First-principles data

[HSE] Ti₂TaMoSe₈ [#8]: magnetic moment = 0.08 μB/atom
[vdW-DF] RuIr [#164], (0001) in-plane biaxial strain of -1%: mean Fermi velocity = 4.861 10⁵ m/s, energy relative to the unstrained cell = 4.766 meV/atom, mean in-plane stress, positive in tension = -5.686 GPa